Task: estimate the r2SCAN+D3(BJ) result for C20H20F6O4PS12 in P-1 (at 0.5 GPa).
Answer: frequency of the lowest Γ-point optical mode (negative values denote imaginary frequencies) 37.56 cm-1

Task: estimate the SevenNet-0 (machine-learned potential) result for NbCrMo4 in Cmmm.
Answer: frequency of the lowest Γ-point optical mode (negative values denote imaginary frequencies) 65.94 cm-1

Task: estimate the PBEsol result for CaSiN2 in P4/nmm.
Answer: frequency of the lowest Γ-point optical mode (negative values denote imaginary frequencies) 179.3 cm-1, E_onset (α = 10 μm⁻¹) 3.163 eV, reflectance at 589 nm 18.95 %, index of refraction n for 589 nm light 2.541, k (589 nm) 0.041 and index of refraction n for 193 nm light 2.642

Q: What does PET-OMat-S (machine-learned potential) give for Cu4ZnAl in P-1?
A: The frequency of the lowest Γ-point optical mode (negative values denote imaginary frequencies) is 80.19 cm-1.